| formula | space group | system | theory | remark | result |
|---|---|---|---|---|---|
| wurtzite InN | P63mc | Ba on In's site, with chemical potentials relative to the elements of -2.6 eV for Ba and 0 eV for In | r2SCAN with HSE06 band edges | an unsure finite-size correction; not converged with the cell's size; not checked against measurements | charge-state 0 formation energy (E_F at the VB maximum) 4.00 eV; charge-state -1 formation energy (E_F at the VB maximum) 4.76 eV; energy of defect formation with the Fermi level at the gap centre 4.00 eV |
| zirconium(IV) silicate | I41/amd | point defect Au_{Zr}, under the most favourable growth conditions for the dopant, Δμ_Au = 0 eV and Δμ_Zr = -9.29 eV relative to the elemental phases | r2SCAN with HSE06 band edges | not checked against measurements | charge-state -3 formation energy (E_F at the VB maximum) 15.21 eV; energy of defect formation with the Fermi level at the gap centre 3.96 eV |